DFT results

AlBN₂ in P4̄m2, (110) plane strained biaxially by +1.5%, remaining dimensions unchanged | HSE06+BSE | refractive index at 589 nm including excitonic effects 2.269
Zr₂Pt₂Se₇Te in P3m1, under uniaxial strain of +1% in the [11̄00] direction | r2SCAN+D3(BJ) | lowest ω_opt(Γ) (< 0 if imaginary) 19.19 cm^-1
Ca₃AsFBr₂ in P4/mmm | MS2 | V/N 27.6 Å3/atom
sodium iridium fluoride NaIrF₆ in R3̄m | PBEsol+SOC | computed band-gap energy 0.35 eV
Be₂Zn₂SeS₃ in Cm | r2SCAN | effective mass of electrons 0.40 m_0
HfZrCS in P63mc | rev-vdW-DF2 | density of states N(E) averaged over approximately EF ± 0.2 eV 0.201 states/eV per atom
scandium titanium nitride Sc₃TiN₄ in Cmmm | HSE06 (remark: without LO-TO splitting) | highest phonon wavenumber at q = 0 (without LO–TO splitting) 686 cm^-1
zinc-blende CdS in F-43m, +2.25% shear strain between [001] and [110] | SCAN0 | computed band-gap energy 2.94 eV; vs lab value: unstrained CdS (sphalerite, F-43m): band gap = 2.42 eV (298 K)